DFT results

formula	symmetry	system	method	remark	result
NiAl(001)/BaTiO3(001)/NiAl(001) capacitor (P4mm film, Ni-terminated electrodes) under short-circuit boundary conditions	-	17 cation layers, TiO2-terminated, CsCl-type NiAl strained to match the film, abrupt interfaces, single domain	r2SCAN+rVV10	not checked against measurements; carriers spilled into the film in r2SCAN+rVV10, so barriers and fields reflect a pinned band edge, not the interface	normal component of the electric field within the film (negative if directed against the polarisation) -1.2 MV/cm
VSi2	P6222	shear displacement by [0001] across the (01-10) plane, cut between adjacent atomic planes with a spacing of 0.64 Å	LDA on r2SCAN geometries	not checked against measurements	γ_us (normal relaxation only) 3279 mJ/m²
the reaction SiCl3* → SiCl2* + Cl* on Si-terminated PtSi(011) (axes b < a < c)	-	-	RPBE//rev-vdW-DF2	not checked against measurements	energy change of the surface reaction, each species adsorbed on its own -0.18 eV
diamond cubic Si	-	N_Si-V_Si associate, net charge 0, electron spin 1/2, roughly Cs local symmetry	HSE	-	total nitrogen spin population 0.01 electrons; total silicon spin population 0.99 electrons